Computed values

Within HSE06 on r2SCAN geometries, a Zn atom (bonded to 4 O; 2.70 Å from the defect) at interstitial H (charge -1; as a hydroxyl; nearest metals Ga at 2.2 Å, Ga at 2.3 Å, Ga at 2.6 Å, Zn at 2.7 Å and Ga at 2.8 Å) in amorphous InGaZnO4 (cooled at 270 K/ps) (remark: such values missed their lab check; a learned potential made the glass; metals trap two of the electrons, and in HSE06 such forms are almost never as stable as charge +1; includes a lasting rearrangement of the glass) is found to have a ⁶⁷Zn quadrupolar coupling constant C_Q of -31.5 MHz.